Calculated properties

r2SCAN meta-GGA gives tetragonal Fe$_6$CoSi(111) surface [P4/mmm, No. 123] a work function Φ of 4.17 eV.

Boltzmann equation in the hybrid HSE06 predicts that tetragonal SrGd$_2$Se$_4$ [I$\bar{4}$2d, No. 122] has a proportion of lattice thermal conductivity due to interband phonon tunnelling at 300 K (Boltzmann transport, HSE06) of 28.01 % and a mean ratio of phonon linewidth to phonon frequency at 300 K from the Boltzmann equation with HSE06 force constants of 3.18 %.

r2SCAN meta-GGA gives cubic Hg$_3$BeSe$_4$ [P$\bar{4}$3m, No. 215] a phonon thermal conductivity κ$_{ph}$ in the direction where it is highest, from the Boltzmann equation with r2SCAN at 300 K of 0.86 W/(m K).

r2SCAN meta-GGA predicts that monoclinic NaScSi$_2$O$_6$ [C2/c, No. 15] has a magnetization M of 0.00 μB per atom.